r2SCAN meta-GGA gives Hf4C2SbP (space group P-6m2) a 5d-projected local density of states at the Fermi level per eV per hafnium atom of 0.54, a 2p-projected local density of states at the Fermi level per eV per carbon atom of 0.14, a 5s-projected local density of states at the Fermi level per eV per antimony atom of 0.046, a 5p-projected local density of states at the Fermi level per eV per antimony atom of 1.00 and a 3p-projected local density of states at the Fermi level per eV per phosphorus atom of 0.15.
r2SCAN meta-GGA predicts that Au3Ag4Pt (space group C2/m) has a 5d-projected local density of states at the Fermi level per eV per platinum atom of 0.45, a 4d-projected local density of states at the Fermi level per eV per silver atom of 0.041 and a 5d-projected local density of states at the Fermi level per eV per gold atom of 0.11.
r2SCAN meta-GGA predicts that SnInHf4C2 (space group P-6m2) has a 5d-projected local density of states at the Fermi level per eV per hafnium atom of 0.45, a 5s-projected local density of states at the Fermi level per eV per indium atom of 0.022, a 5p-projected local density of states at the Fermi level per eV per indium atom of 0.17, a 5s-projected local density of states at the Fermi level per eV per tin atom of 0.033, a 5p-projected local density of states at the Fermi level per eV per tin atom of 0.26 and a 2p-projected local density of states at the Fermi level per eV per carbon atom of 0.050.
r2SCAN meta-GGA gives Au3Sb (space group Cmcm) a 5d-projected local density of states at the Fermi level per eV per gold atom of 0.075, a 5s-projected local density of states at the Fermi level per eV per antimony atom of 0.057 and a 5p-projected local density of states at the Fermi level per eV per antimony atom of 0.44.
r2SCAN meta-GGA predicts that In2Au2Ag (space group Pmmn) has a 4d-projected local density of states at the Fermi level per eV per silver atom of 0.053, a 5d-projected local density of states at the Fermi level per eV per gold atom of 0.075, a 5s-projected local density of states at the Fermi level per eV per indium atom of 0.10 and a 5p-projected local density of states at the Fermi level per eV per indium atom of 0.39.
r²SCAN+U+rVV10 gives Na3Fe2Cl8 (space group C2/m) a 3d-projected local density of states at the Fermi level per eV per iron atom of 3.03 and a 3p-projected local density of states at the Fermi level per eV per chlorine atom of 0.19.
r2SCAN meta-GGA predicts that Al6Ga2Ni (space group Immm) has a 3d-projected local density of states at the Fermi level per eV per nickel atom of 0.23, a 4s-projected local density of states at the Fermi level per eV per gallium atom of 0.028, a 4p-projected local density of states at the Fermi level per eV per gallium atom of 0.17 and a 3p-projected local density of states at the Fermi level per eV per aluminum atom of 0.13.
r2SCAN meta-GGA gives NiMg5Nd (space group Cmcm) a 5d-projected local density of states at the Fermi level per eV per neodymium atom of 0.91 and a 3d-projected local density of states at the Fermi level per eV per nickel atom of 0.34.
r2SCAN meta-GGA gives AuIrZr4 (space group F-43m) a 4d-projected local density of states at the Fermi level per eV per zirconium atom of 0.85, a 5d-projected local density of states at the Fermi level per eV per iridium atom of 0.17 and a 5d-projected local density of states at the Fermi level per eV per gold atom of 0.10.
r2SCAN meta-GGA predicts that GdEuH4 (space group P4/mmm) has a 5d-projected local density of states at the Fermi level per eV per europium atom of 0.43, a 4f-projected local density of states at the Fermi level per eV per europium atom of 1.00, a 5d-projected local density of states at the Fermi level per eV per gadolinium atom of 0.62, a 4f-projected local density of states at the Fermi level per eV per gadolinium atom of 0.015 and a 1s-projected local density of states at the Fermi level per eV per hydrogen atom of 0.011.
r2SCAN meta-GGA gives InZn2Pd2Ti (space group P-3m1) a 3d-projected local density of states at the Fermi level per eV per titanium atom of 2.37, a 4d-projected local density of states at the Fermi level per eV per palladium atom of 0.33, a 3d-projected local density of states at the Fermi level per eV per zinc atom of 0.013, a 5s-projected local density of states at the Fermi level per eV per indium atom of 0.038 and a 5p-projected local density of states at the Fermi level per eV per indium atom of 0.42.
r²SCAN+rVV10 predicts that Ca2La3Sb3 (space group P63/mcm) has a 3d-projected local density of states at the Fermi level per eV per calcium atom of 0.29, a 5d-projected local density of states at the Fermi level per eV per lanthanum atom of 0.64, a 4f-projected local density of states at the Fermi level per eV per lanthanum atom of 0.053, a 5s-projected local density of states at the Fermi level per eV per antimony atom of 0.005 and a 5p-projected local density of states at the Fermi level per eV per antimony atom of 0.055.
r2SCAN meta-GGA predicts that AuPt6Ni2 (space group C2/m) has a 3d-projected local density of states at the Fermi level per eV per nickel atom of 0.37, a 5d-projected local density of states at the Fermi level per eV per platinum atom of 0.68 and a 5d-projected local density of states at the Fermi level per eV per gold atom of 0.21.
r2SCAN meta-GGA predicts that Rh6ZrGe3P (space group P-6m2) has a 4d-projected local density of states at the Fermi level per eV per zirconium atom of 0.86, a 4d-projected local density of states at the Fermi level per eV per rhodium atom of 0.48, a 4s-projected local density of states at the Fermi level per eV per germanium atom of 0.036, a 4p-projected local density of states at the Fermi level per eV per germanium atom of 0.17 and a 3p-projected local density of states at the Fermi level per eV per phosphorus atom of 0.33.
r2SCAN meta-GGA gives InAu2Ag4 (space group C2/m) a 4d-projected local density of states at the Fermi level per eV per silver atom of 0.047, a 5d-projected local density of states at the Fermi level per eV per gold atom of 0.072, a 5s-projected local density of states at the Fermi level per eV per indium atom of 0.11 and a 5p-projected local density of states at the Fermi level per eV per indium atom of 0.66.
r2SCAN meta-GGA predicts that Ni8YCaC2 (space group P6/mmm) has a 3d-projected local density of states at the Fermi level per eV per calcium atom of 0.21, a 4d-projected local density of states at the Fermi level per eV per yttrium atom of 0.33, a 3d-projected local density of states at the Fermi level per eV per nickel atom of 0.82 and a 2p-projected local density of states at the Fermi level per eV per carbon atom of 0.55.
r2SCAN meta-GGA gives CaLaRh4 (space group F-43m) a 3d-projected local density of states at the Fermi level per eV per calcium atom of 0.11, a 5d-projected local density of states at the Fermi level per eV per lanthanum atom of 0.28, a 4f-projected local density of states at the Fermi level per eV per lanthanum atom of 0.045 and a 4d-projected local density of states at the Fermi level per eV per rhodium atom of 0.89.
r2SCAN meta-GGA gives In2Pd2Ti (space group Pmmn) a 3d-projected local density of states at the Fermi level per eV per titanium atom of 1.24, a 4d-projected local density of states at the Fermi level per eV per palladium atom of 0.19, a 5s-projected local density of states at the Fermi level per eV per indium atom of 0.030 and a 5p-projected local density of states at the Fermi level per eV per indium atom of 0.28.
r²SCAN+U gives BaSrNiO4 (space group I4mm) a 5d-projected local density of states at the Fermi level per eV per barium atom of 0.049, a 4d-projected local density of states at the Fermi level per eV per strontium atom of 0.050, a 3d-projected local density of states at the Fermi level per eV per nickel atom of 0.11 and a 2p-projected local density of states at the Fermi level per eV per oxygen atom of 0.94.
r2SCAN meta-GGA gives LaScAl4 (space group R-3m) a 5d-projected local density of states at the Fermi level per eV per lanthanum atom of 0.89, a 4f-projected local density of states at the Fermi level per eV per lanthanum atom of 0.089, a 3d-projected local density of states at the Fermi level per eV per scandium atom of 1.22 and a 3p-projected local density of states at the Fermi level per eV per aluminum atom of 0.35.
r²SCAN+rVV10 gives LaY3Se4 (space group P63/mmc) a 5d-projected local density of states at the Fermi level per eV per lanthanum atom of 0.77, a 4f-projected local density of states at the Fermi level per eV per lanthanum atom of 0.19, a 4d-projected local density of states at the Fermi level per eV per yttrium atom of 0.79 and a 4p-projected local density of states at the Fermi level per eV per selenium atom of 0.073.
r2SCAN meta-GGA gives Ni3Sc2Si4 (space group Cmce) a 3d-projected local density of states at the Fermi level per eV per scandium atom of 0.70, a 3d-projected local density of states at the Fermi level per eV per nickel atom of 0.47 and a 3p-projected local density of states at the Fermi level per eV per silicon atom of 0.23.
r2SCAN meta-GGA predicts that Rh12SrB6 (space group R-3m) has a 4d-projected local density of states at the Fermi level per eV per strontium atom of 0.18, a 4d-projected local density of states at the Fermi level per eV per rhodium atom of 1.06 and a 2p-projected local density of states at the Fermi level per eV per boron atom of 0.13.
r2SCAN meta-GGA predicts that Pb (space group Im-3m) has a 6s-projected local density of states at the Fermi level per eV per lead atom of 0.053 and a 6p-projected local density of states at the Fermi level per eV per lead atom of 0.51.